Computed values

compound	space group	method	result
Mg3PtN	Pm-3m	r²SCAN	mean Bader charge (Mg) 1.65 e; mean Bader charge (Pt) -2.54 e; mean Bader charge (N) -2.40 e
Y6Au5Sn	Cmmm	r²SCAN	interband ε2 (3 eV) 9.6; interband ε2 (5 eV) 6.1
NbAsO4	Pna21	r²SCAN shifted to the HSE06 gap	refractive index at 589 nm (along a) 2.33; refractive index at 589 nm (along b) 2.28; refractive index at 589 nm (along c) 2.22
intermetallic Ac3Al4Sn2	C2/m, monoclinic	r²SCAN	mean Bader basin volume (Ac) 29.1 Å³; mean Bader basin volume (Al) 22.9 Å³; mean Bader basin volume (Sn) 39.9 Å³
potassium cadmium iron bromide KCdFe2Br8	C2/m, monoclinic	r²SCAN+U+rVV10	magnetisation 0.27 T; spin polarisation at Fermi level -100 %
K3Li2PbF9	P-3m1	r²SCAN	electron effective mass 1.30 electron masses
niobium rhodium silicide NbRh5Si	P4/mmm, tetragonal	r²SCAN	unscreened plasma energy of free electrons 5.01 eV; lowest plasmon 22.38 eV; sunlight absorbed by an opaque piece 39 %; daylight through a 10 nm film 14 %; width of hyperbolic range 0.00 eV; mean interband ε2 from 800 to 2500 nm 39
lanthanum tin oxide La3SnO	P-1, triclinic	r²SCAN+rVV10	elastic constant (C44) 23.8 GPa; elastic constant (C55) 22.1 GPa; elastic constant (C66) 26.7 GPa; elastic constant (C14) -3.6 GPa; elastic constant (C15) 4.1 GPa; elastic constant (C16) -6.6 GPa